Calculated properties

Ba2NH in P-3m1, (11-20) surface, 7.7 Å film by hybrid DFT (HSE06) -> ionization potential 1.85 eV
monoclinic ZrMoS₂Te₂ in Cm, Ta(Zr), 25% Ta by r2SCAN+rVV10 -> electronic DOS in a window of about ±0.4 eV centered on the Fermi energy 0.574 states/eV per atom
triclinic Mg₂Zn₃S₃O₂ in P1 by DFT (r2SCAN) -> Debye temperature derived from elastic moduli 395.0 K
tetragonal Ti₂Co₃Al₃ in P4mm, Pb(Al) (12-fold site), 1 in 12 by DFT (r2SCAN) -> energy of substitution 1.89 eV
hexagonal SrPdAs (112̄0) in P6₃/mmc, 8.5 Å film by DFT (r2SCAN) (remark: doubtful: it includes the strain energy of another functional's geometry) -> surface formation energy 1.05 J/m2
hexagonal ScInAl in P6̄m2, In(Sc)[0], 36-atom cell by DFT (r2SCAN) -> mean outward NN displacement Δr around the defect -0.005 angstrom, displacement d_max of the most displaced host atom 0.103 angstrom
rhombohedral La₂YScO₆ in R3 by DFT (LDA) -> volume per atom 14.5 Å³/atom
GaAl3P2As2 in Amm2 by DFT (r2SCAN) -> computed max. energy gap near E_F 1.567 eV, computed occupied-unoccupied gap 1.567 eV